Simulation summary

* Pca2_1 HfO2 (101) slab in vacuum (8 cation layers), polar axis c, with 2 × (O replaced by 2 F) on each face per 36 Å² cell: r2SCAN+rVV10 (remark: not checked against measurements; it may have no barrier to the lower form; only metastable) mean bond length in cation layer 1 (counted from the polarization's positive face) 2.027 Å, mean bond length in cation layer 2 (counted from the polarization's positive face) 2.119 Å, mean bond length in cation layer 3 (counted from the polarization's positive face) 2.116 Å, mean bond length in cation layer 4 (counted from the polarization's positive face) 2.122 Å, mean bond length in cation layer 5 (counted from the polarization's positive face) 2.115 Å, mean bond length in cation layer 6 (counted from the polarization's positive face) 2.110 Å
* freestanding (112)-oriented tetragonal ZrO2 (P42/nmc) thin film with a thickness of 8 cation layers, indexed on a 3.6 × 3.6 × 5.2 Å cell, at -3% biaxial strain, bare: r2SCAN+rVV10 (remark: not checked against measurements; it may have no barrier to the lower form; only metastable) mean bond length in cation layer 1 (counted from the surface, mean of both faces) 2.117 Å, mean bond length in cation layer 2 (counted from the surface, mean of both faces) 2.112 Å, mean bond length in cation layer 3 (counted from the surface, mean of both faces) 2.163 Å, mean bond length in cation layer 4 (counted from the surface, mean of both faces) 2.128 Å
* m-Hf0.5Zr0.5O2 (010) slab in vacuum (P21/c, 6 cation layers), Hf and Zr in alternate planes, with 2 HCl taken up on each face per 27 Å² cell: r2SCAN+rVV10 (remark: not checked against measurements) mean bond length in cation layer 1 (counted from the surface, mean of both faces) 2.204 Å, mean bond length in cation layer 2 (counted from the surface, mean of both faces) 2.138 Å, mean bond length in cation layer 3 (counted from the surface, mean of both faces) 2.135 Å
* free-standing α-Ga2O3(01-12) slab (corundum, R-3c) with 4 cation layers, indexed on a 5.0 × 5.0 × 13.4 Å cell, bare: r2SCAN+rVV10 (remark: not checked against measurements) mean bond length in cation layer 1 (counted from the surface, mean of both faces) 1.942 Å, mean bond length in cation layer 2 (counted from the surface, mean of both faces) 1.985 Å